With r²SCAN, we obtain for ordered Ga₀.₈Al₀.₂N (space group No. 119) a cell volume per atom of 11.2 Å^3/atom. With HSE06, we obtain for VSn₃Zr₁₂O₃₂ (space group No. 121) a calculated VBM–CBM gap of 2.75 eV. With r²SCAN+rVV10, we obtain for ZnIO₄H (space group No. 9) a density of 4.44 g/cc, an energy above the convex hull of competing phases of 56 meV per atom and an E_coh of 3.26 eV atom⁻¹. Calculations on Ir16Si15As (space group Cm) with r²SCAN yield a cell volume per atom of 14.3 Å^3/atom. Calculations on ZnSiO₃ (space group No. 67) with r²SCAN+U, scaled to measurement yield a r2SCAN+U-derived photon energy of Mn(II) emission of 2.04 eV. Calculations on MgCd4O5 (space group I4/m) with HSE06 yield a calculated VBM–CBM gap of 1.33 eV. Calculations on Ge₄Se₉ (space group No. 29) with r²SCAN+rVV10 yield a hole polaron level above the VBM of 0.69 eV and an EST (hole) of 0.16 eV. Calculations on the (100) TaPrO₄ surface (space group No. 14) with r²SCAN (remark: 4f levels left out) yield a VBM depth below vacuum of 6.09 eV. Calculations on defect chalcopyrite Al₂CdTe₄ with HSE06 yield a calculated VBM–CBM gap of 2.52 eV. Calculations on ZnCa₂Sr (space group No. 99) with r²SCAN yield a mean formation energy of a set of vacancies of 0.99 eV. With HSE06, we obtain for GaInSeS₂ (space group No. 36) a calculated VBM–CBM gap of 2.64 eV. Calculations on Cu2SiTe2Se (space group Cmc21) with r²SCAN+rVV10 yield a cell volume per atom of 23.8 Å^3/atom. Calculations on the (10-11) HfSbH surface (space group No. 187) with r²SCAN (remark: may be polar) yield a surface energy γ of 1.06 J/m^2. With r²SCAN+U+rVV10, we obtain for VGa₂O₄ (space group No. 74) a cell volume per atom of 10.4 Å^3/atom. With r²SCAN+rVV10, we obtain for GaInTe₃ (space group No. 9) a minimum site-exchange energy of two unlike atoms of 0.01 eV. With r²SCAN, we obtain for the (111) GaPtZr₆ surface (space group No. 200) a r²SCAN adsorption energy of H of -1.20 eV, a r²SCAN adsorption energy of OH of -2.786 eV and a difference in adsorption energy (H minus OH) at the r2SCAN level of 1.58 eV.